First-principles data

compound; case; theory; remark; equilibrium charge state for EF = E_VBM of 4H-SiC [e]; stable charge state for EF at the 4H-SiC conduction band minimum [e]
near-interface C interstitial in nitrided SiO2/4H-SiC on the polar faces; 5.6 Å into the amorphous SiO2 from interface 2, the C face, (000-1), of 4H-SiC against nitrided SiO2, bonded to 2 O + 1 Si at charge +2, bonded to 1 O + 2 Si at charge -2; r²SCAN; "one site in one model; shallow levels aren't counted; includes a wider rearrangement of the stack; its rebonding leaves an atom further out short of a bond; involves a charge that breaks a bond of the interface's own; the defect moves or rebonds away from this site"; 2; -2